crystal; method; remark; formation energy [eV per atom]; measured
cubic AlLaO3; DFT-PBE; doubtful: it includes the strain energy of another functional's geometry; -3.24; AlLaO3 (perovskite, R-3c): formation enthalpy = -1801.6 kJ/mol, or -3.7345 eV/atom (298 K)